Simulation summary

Formula & Case & Functional & Remark & Minimum activation energy over directions, referenced to bulk diffusion [eV] & Activation enthalpy of s·δ·D$_{gb}$ relative to volume diffusion, lowest-energy direction [eV] \\
\hline
Si diffusion along the Mo(110)/Ti-terminated TiN(111) coincidence interface & matched at 14:13 surface cells, rotated by 0.8°, TiN strained by 0.2% and -2.7% & r2SCAN meta-GGA & this method missed its lab check; an idealized interface; may depend on the cell's width & -0.26 & -0.71 \\
Al diffusion along the coincidence interface of Cu(111) with two sheets of graphene & matched at 12:13 surface cells, rotated by 16.1°, graphene strained by -1.5% and -1.5% & RPBE+D4 & the same calculation in r2SCAN missed its lab check; an idealized interface; its electronic state is unsure; its dispersion energy is unsure & -0.55 & -0.62 \\
Mg diffusion in fcc Al along the Σ3 (112) symmetric tilt grain boundary with tilt axis [1$\bar{1}$0] & - & RPBE & the same calculation in r2SCAN missed its lab check; may depend on the cell's width & -0.34 & -0.55 \\
Ru diffusion along the coincidence interface of Cu(111) with β-Si3N4(0001) & matched at 9:1 surface cells, rotated by 0°, Si3N4 strained by -0.3% and -0.3% & GGA-PBEsol & the same calculation in r2SCAN missed its lab check; an idealized interface; may depend on the cell's width & 0.09 & -0.33 \\
S diffusion along the coincidence interface between Cu (111) and the O-terminated (0001) face of α-quartz SiO$_2$ & matched at 4:1 surface cells, rotated by 0°, SiO2 strained by 2.8% and 2.8% & r2SCAN meta-GGA & this method missed its lab check; an idealized interface; may depend on the cell's width & -0.34 & -1.55 \\
Cu diffusion along the Σ5 twist grain boundary on the (001) plane of fcc Rh & - & RPBE & the same calculation in r2SCAN missed its lab check; may depend on the cell's width & -1.59 & -1.79 \\
S diffusion along the Σ13 (320)[001] symmetric tilt grain boundary in fcc Cu & - & GGA-PBEsol & the same calculation in r2SCAN missed its lab check; may depend on the cell's width & -0.71 & -1.55 \\